{"compound": "a shorted capacitor of wurtzite Al0.67Sc0.33N (0001) between Pt(111) electrodes", "system": "8 cation planes thick, ordered alloy with zigzag chains of the rarer cation, fcc Pt strained to fit the film, abrupt single-domain model, with Ta in place of the metal of the electrode's first plane at its top interface, polarized toward the top interface", "method": "TASK on r2SCAN+rVV10 geometries", "remark": "the same calculation in HSE06 missed its lab check; an electrode reconstructed", "conduction-band offset from the electrode Fermi level (P away from the interface) [eV]": 2.36, "Φn (P pointing toward the interface) [eV]": 2.20, "p-type Schottky barrier with polarisation pointing away from the interface [eV]": 1.58, "depth of the valence-band maximum below the electrode Fermi level (P toward the interface) [eV]": 1.74}
{"compound": "Cl loss from SiCl₄* to give SiCl₃* and Cl* on the Si-terminated (101̄2) facet of TaSi₂ already carrying 11.8 Si adatoms per nm²", "system": "cell cross-section 1.53 nm^2", "method": "harmonic transition-state theory on r2SCAN+rVV10//rev-vdW-DF2", "remark": "the same calculation in rev-vdW-DF2 missed its lab check on clean surfaces' barriers; DFT didn't follow the whole path; may be too fast, as any rise to the separated fragments isn't counted", "log10 of the forward rate coefficient in s⁻¹ at 200 °C": 5.1, "log10 of the forward rate coefficient in s⁻¹ at 300 °C": 6.4, "log10 of the forward rate coefficient in s⁻¹ at 400 °C": 7.2, "log10 of the reaction probability per gas-surface collision at 300 °C": -5.5}
{"compound": "hafnium nitride", "space_group": "Fm3̄m", "system": "Zr on the Hf site (Zr_Hf)", "method": "RPBE on r2SCAN geometries", "remark": "not checked against measurements", "defect formation energy of dissolved Zr, chemical potentials fixed by bulk Zr and bulk Hf [eV]": -0.22}
{"compound": "hydroxylated α-Al2O3(0001), with 15.3 bridging OH per nm²", "system": "reaction O-Al(iBu)2* + H2O → O-Al(iBu)(OH)* + isobutane (co-reactant's ligand exchange; following O-H* + Al(iBu)3 → O-Al(iBu)2* + isobutane; the grafted Al is bonded to one O and one OH of the surface), 1.37 nm² cell", "method": "r2SCAN+rVV10", "zero-point vibrational energy (ZPVE) correction to the barrier from the adsorbed state [eV]": -0.07, "ZPE(TS) − ZPE(separated reactants) [eV]": 0.02, "zero-point energy correction to the adsorption energy before reaction [eV]": 0.10, "change in zero-point energy from isolated reactants to isolated products [eV]": 0.12}
{"compound": "a-In–Ga–Zn–O with cation ratio In:Ga:Zn = 1:3:6", "system": "O atom (neighbours Zn at 1.98 Å (which has 4 O), Zn at 2.03 Å (5 O), Zn at 2.05 Å (4 O), In at 2.18 Å (5 O)), defect-free, melt-quenched sample 8, broadened by 1 eV, energy scale aligned to the experimental peak of ZnO", "method": "LAK with a full core hole on r2SCAN geometries", "remark": "not checked against measurements; a learned potential made the glass", "cross section at the 1st of 2 maxima in the O K-edge NEXAFS spectrum [Mb]": 1.08, "cross section at the 2nd of 2 maxima in the O K-edge NEXAFS [Mb]": 0.74}
{"compound": "clean Cu₂O(111) surface", "system": "surface Cu atom (bonded to O, and to O of the adsorbate; 0.6 Å below the adsorbate-free surface's top heavy atom) beside intact adsorbed MeOH, surface concentration Γ = 0.81 nm⁻²", "method": "r2SCAN ΔSCF on r2SCAN+rVV10 geometries", "remark": "its lab check passed, but had no case like this; another termination may be more stable; the surface is metastable, as it has a lower form; includes a rearrangement of the slab; less sure for a transition metal in a compound", "Cu 2p3/2 binding energy shift relative to the substrate peak [eV]": 0.30, "initial-state Cu 2p3/2 chemical shift referenced to the substrate signal [eV]": -0.19, "final-state (screening) contribution to the Cu 2p3/2 binding energy shift from the substrate line [eV]": 0.49}
{"compound": "bare Ru(0001)", "system": "ordered monolayer of the thiol C18H38S (R-SH → RS* + ½ H2, R = octadecyl), 5.29 molecules per nm², 1 per cell", "method": "rev-vdW-DF2", "remark": "this kind of calculation missed its lab check", "molecular layer thickness, taken as the vertical distance from the uncoated surface's top atom to the layer's top atom, H not counted [Å]": 25.0}
{"compound": "vertical stack of monolayer HfS₂ (top) and polar monolayer CuInP₂Se₆ (bottom)", "system": "√3×√3 matched to 1×1, rotated by 30°, polar layer strained for commensurability, going from polar dipole away from HfS₂ to polar dipole toward it", "method": "r2SCAN+rVV10", "remark": "not checked against measurements", "area-normalised change in total energy [meV Å⁻²]": -0.73, "change in electrostatic potential discontinuity (vacuum above the slab minus vacuum below it) [V]": 0.710, "change in the valence band discontinuity ΔEv (HfS₂ minus polar layer) [eV]": -0.315, "change in the conduction band discontinuity ΔEc (HfS₂ minus polar layer) [eV]": -0.335, "change in the average electrostatic potential at the HfS₂ atoms relative to that at the polar-layer atoms [V]": 0.335}
{"compound": "cubic yttrium oxide", "system": "Ge–Zr complex (Ge_Y–Zr_Y), charge +1, spin 1/2, on the Y site with 6 O at a mean 2.28 Å and the Y site with 6 O at a mean 2.28 Å, about C1 symmetry, nucleus: Zr with 6 O at 2.00 to 2.21 Å, part of the defect, 3.87 Å from the atom with the most spin", "method": "PBEsol on HSE06 geometries", "remark": "this charge is never the stable one", "e²qQ/h (⁹¹Zr) [MHz]": -42.4, "Voronoi spin population of the atom [electrons]": 0.007}
{"compound": "4H-silicon carbide", "system": "C–Cl complex (C_Si–Cl_C), 4H polytype, charge +3, on the Si site with 4 C at 1.88 to 1.89 Å and the C site with 4 Si at 1.88 to 1.90 Å, atom: Si with 3 C at 1.82 Å and 1 Cl at 2.22 Å, 2.2 Å from the defect", "method": "DFT (r2SCAN)", "Si Bader charge q (ground state) [e]": 2.73, "change in Si Bader charge relative to the perfect crystal [e]": -0.01}
{"compound": "rock salt AlN with Mg on 12.5% of the cation sites and W on 4.17% of the cation sites", "system": "stress-free, one quasi-random Al40Mg6W2N48 cell", "method": "DFT (r2SCAN)", "remark": "not checked against measurements", "lattice parameter a [Å]": 4.093}
{"compound": "O-vacancy defect near the interface between HfO₂ and Ge(001)", "system": "0.4 Å into amorphous HfO₂ from interface 1, the upper Ge(001) face against HfO₂", "method": "DFT (r2SCAN)", "remark": "one site in one model; one charge is only metastable; a nearby site is lower; a lower state of another sort isn't counted; includes a wider rearrangement of the stack; a lower structure may be missing; a broken-symmetry spin state; the same calculation in HSE06 missed its lab check", "+2/0 CTL with respect to the VBM of Ge [eV]": -0.29}
{"compound": "CH₂C(CH₂)NC on nickel-terminated δ-Ni₂Si(100) (axes b < a < c) with a pre-existing SiCl coverage of 8.6 per nm²", "system": "cell cross-section 1.05 nm^2", "method": "r2SCAN+rVV10//rev-vdW-DF2", "remark": "the same calculation in rev-vdW-DF2 missed its lab check on clean surfaces; the layer has a lower arrangement that the search missed", "reaction energy to form it from the gases CH₄, NH₃ and H₂ [eV]": 8.95}
{"compound": "OH/NH-terminated β-Si₃N₄(0001) (6.0 OH/nm², 6.0 NH/nm²)", "system": "etch step (*N)2(*NH)Si(OH) + HF(g) + NH3(g) → (*N)2SiF(OH)···*NH2 + NH3(g) (HF adding across the Si-N back bond (to *NH), with NH3 as the proton's relay), supercell cross-section 1.50 nm²", "method": "r2SCAN+rVV10", "remark": "the surface is metastable, as it has a lower form", "zero-point contribution to ΔE_rxn from separated reactants to separated products [eV]": 0.16}
{"compound": "2H-phase MoSe₂ (P63/mmc) with 6.25% substitution of O for Se (dopant density 2.0×10²¹ cm⁻³)", "system": "bulk layered structure, periodically repeated neutral impurities, r2SCAN+rVV10 lattice of the pure host, spin-orbit coupling not included", "method": "LAK on r2SCAN+rVV10 geometries", "remark": "the same calculation in HSE06 missed its lab check; other states lie between the host-like edges", "theoretical ΔEg on doping (host-like band edges) [eV]": -0.062}
{"compound": "zinc-blende ZnSe", "space_group": "F4̄3m", "system": "Cl–H complex (Cl_Se–Hᵢ), charge 0, C2v symmetry, local vibrational mode: the 3rd highest of 4, a bend or wag of H across its bonds to Zn and Zn", "method": "DFT (r2SCAN)", "kinetic energy distribution (KED) fraction for the H atom in the defect": 0.98, "angular deviation from ⟨110⟩ of the motion of the hydrogen atom in the defect [°]": 0}
{"compound": "InAl₇N₈", "space_group": "Cm", "system": "Au on the In site (Au_In), chemically ordered alloy", "method": "hybrid DFT (HSE06)", "zero-phonon line for electron capture in charge state 0 [eV]": 2.53, "relaxation energy for electron capture in charge state 0 [eV]": 0.60, "average phonon energy ⟨ħω⟩ for electron trapping at a defect of charge 0 [meV]": 75, "classical electron capture barrier for charge state 0 [eV]": 1.57, "emission peak energy for radiative electron capture in charge state 0 [eV]": 1.94, "PL FWHM (300 K, electron capture, initial charge 0) [eV]": 0.53}
{"compound": "non-crystalline InGaZnO₄ formed by cooling at 3 kelvin per picosecond", "system": "O atom (neighbours Ga at 1.83 Å (which has 4 O), Ga at 1.84 Å (4 O), In at 2.33 Å (4 O); 3.62 Å from the defect) at an O vacancy (charge 0; the missing O was bonded to 1 In, 1 Ga and 1 Zn; nearest metals Zn at 1.5 Å, In at 1.6 Å, Ga at 2.6 Å, Ga at 3.3 Å and In at 3.7 Å), spectral broadening 1 eV, measured ZnO peak used as the energy calibration standard", "method": "LAK with a full core hole on r2SCAN geometries", "remark": "such values missed their lab check; a learned potential made the glass", "O K-edge absorption threshold (taken at a cross-section of 0.25 Mb) [eV]": 532.13, "centroid energy of the O K-edge absorption spectrum between 528 and 548 eV [eV]": 538.74, "O K-edge NEXAFS peak position (1st of 3) [eV]": 534.8, "O K-edge XAS peak position (peak 2 of 3) [eV]": 537.7, "O K-edge absorption peak energy (3rd of 3 peaks) [eV]": 543.2}
{"compound": "gas-phase dissociative ionization e⁻ + SeCl(OSiMe3) → Se(OSiMe3)⁺ + Cl + 2 e⁻", "method": "B2GP-PLYP-D3(BJ)//ωB97X-D3(BJ)", "remark": "not checked against measurements", "thermochemical threshold Eth(0 K) [eV]": 10.55}
{"compound": "LiF(100)", "system": "ligand transfer F* + Si(CH3)3(OCH3) → OCH3* + SiF(CH3)3, which hands OCH3 to a top Li atom (originally bonded to 5 F), 1.18 nm^2 surface supercell", "method": "ωB97M-V//r2SCAN+rVV10", "remark": "r2SCAN+rVV10 missed its lab check on barriers; a lower path may exist; a surface atom is also pulled from its site", "activation energy Ea, referenced to the adsorbed state [eV]": 2.26, "ETS relative to the separated reactants [eV]": 1.70, "ETS − E_products(ads) [eV]": 0.16}
{"compound": "the fourth transition state in the aqueous cleavage of the Si-O bond of Si(NH2)3-OSiH3 (a cluster model of silicon oxynitride) by HF2⁻ with NH4⁺", "system": "3 further explicit waters, etchant at 1 mol/L, its parts already together, associative path; at this point: Si-O breaks and H transfer", "method": "B3LYP-D4/C-PCM", "length of the Si–O bond to the leaving group [Å]": 2.812, "modulus of the imaginary frequency ωi [cm⁻¹]": 53}
{"compound": "Ga₃AlP₄", "space_group": "P4̄3m", "system": "Si on the Ga site (Si_Ga), chemically ordered alloy", "method": "DFT (r2SCAN)", "Bader charge of the Si atom in charge state +1 [e]": 2.07}
{"compound": "the reaction MoBr4* → MoBr3* + Br* on Mo(110) precovered with 10.7 NH per nm²", "system": "1.12 nm² cell", "method": "r2SCAN+rVV10//rev-vdW-DF2", "remark": "the same calculation in rev-vdW-DF2 missed its lab check on clean surfaces' barriers; the clean surface's value is doubtful; the top lies below the separated reactants or products", "ΔETS relative to the clean surface (gas-phase reference for both) [eV]": 3.48}
{"compound": "a shorted capacitor of polar (Pca21) Hf0.5Zr0.5O2 (001) between Ti(0001) electrodes", "system": "8 cation planes thick, ordered alloy, hcp Ti strained to fit the film, abrupt single-domain model, polarization counted from cubic fluorite, polarized from bottom to top, with one O moved from the film's outermost layer into the electrode at the top interface, one per 79 Å², neutral cell, planes counted from the interface that the polarization points away from", "method": "r2SCAN+rVV10", "remark": "not checked against measurements; the film became distorted at an interface", "Bader charge averaged over the cations in cation plane 7 [e]": 2.41, "Bader charge averaged over the cations in cation plane 8 [e]": 1.85}